Simulation summary

Compound  Symmetry  Case  Theory  Remark  Energy of substitution [eV]
tetragonal cobalt distannide (CoSn2)  I4/mcm, No. 140  Al_Co defect, site fraction 1/8  r2SCAN+rVV10  -  0.53
tetragonal Np2Pd2In  P4/mbm, No. 127  Sn_In defect, site fraction 1/6  PET-OMat-S (machine-learned potential)  not the ground state  -0.38
TiV2N  P4/nmm  Hf substituting for Ti, 1 in 8  r2SCAN  doubtful  0.31
tetragonal SrY2F8  P4/mmm, No. 123  O_F defect, site fraction 1/24  SevenNet-l3i5+D3(BJ) (machine-learned potential)  -  4.14
trigonal indium antimonide (InSb)  P3m1, No. 156  S_Sb defect, site fraction 1/18  r2SCAN+SOC  doubtful: it includes the strain energy of another functional's geometry  -0.17
orthorhombic KSrNb2O6  Cmmm, No. 65  N_O defect (site 1 of 2), site fraction 1/18  SevenNet-0 (machine-learned potential)  -  2.89
Sr3CaIrO6  R-3c  S substituting for O, 1 in 24  PBEsol  -  2.62
triclinic Sr2CrN3  P-1, No. 2  La_Sr defect (site 1 of 2), site fraction 1/12  optPBE-vdW  doubtful: it includes the strain energy of another functional's geometry  -0.54
monoclinic TiV5  C2/m, No. 12  Zr_Ti defect, site fraction 1/4  HSE06  -  0.36
rhombohedral La4Ni3Pb4  R3, No. 146  K_La defect (7-fold site), site fraction 1/12  vdW-DF-cx  doubtful: it includes the strain energy of another functional's geometry  1.25
A15 trichromium silicide  -  Mg_Si defect, site fraction 1/8  r2SCAN  -  3.71
monoclinic YCuTe2  P2/m, No. 10  P_Te defect (next to 2 Cu), site fraction 1/16  SOGGA  -  0.42
hexagonal LaCoNi  P-6m2, No. 187  Au_Co defect, site fraction 1/8  optB86b-vdW  doubtful: it includes the strain energy of another functional's geometry  -1.01
Mg3Cu8Zn  Cm  Pt substituting for Cu (site 3 of 4), 1 in 24  LDA  doubtful: it includes the strain energy of another functional's geometry  -1.00
tetragonal Cu2NiZnTe4  I-42m, No. 121  Bi_Te defect, site fraction 1/16  LDA  doubtful: it includes the strain energy of another functional's geometry  1.01
Ga4AlAs4Sb  R3m  Sn substituting for Al, 1 in 4  PBEsol  doubtful  1.23
Cs2RbAlCl6  Fm-3m  K substituting for Rb, 1 in 4  SevenNet-0 (machine-learned potential)  -  -0.10
tetragonal platinum(II) sulfide (PtS)  P4_2/mmc, No. 131  Lu_Pt defect, site fraction 1/16  r2SCAN-L  doubtful: it includes the strain energy of another functional's geometry  -2.72
triclinic ordered Cd0.125Zn0.875S0.75Se0.25  P1, No. 1  P_Se defect (next to 4 Zn), site fraction 1/4  MACE-MPA-0 (machine-learned potential)  -  1.30
M-type lutetium tantalate  -  In_Lu defect, site fraction 1/4  PBEsol  -  5.82
trigonal Pb3HfZr2O9  P3m1, No. 156  Bi_Pb defect (site 3 of 3), site fraction 1/9  optB88-vdW  doubtful: it includes the strain energy of another functional's geometry  2.19
orthorhombic Au2Ag  Fddd, No. 70  Mg_Ag defect, site fraction 1/8  PBEsol  -  -1.41
orthorhombic copper(II) tantalate (CuTa2O6)  Immm, No. 71  Al_Cu defect (site 2 of 2), site fraction 1/4  MACE-MPA-0 (machine-learned potential)  -  -4.74
trigonal ordered W0.5Mo0.5SeTe  P-3m1, No. 164  Br_Te defect (site 2 of 2), site fraction 1/16  r2SCAN+D3(BJ)  -  0.03